First-principles data

rhombohedral Ni₃CaSiGe₃O₁₂ (R3̄); PET-OMat-S (machine-learned potential); G_VRH 114.2 GPa; isotropic Young's modulus in the Voigt–Reuss–Hill (VRH) scheme 288.2 GPa; C11 352.4 GPa; C12 132.7 GPa; C13 118.6 GPa; C33 372.3 GPa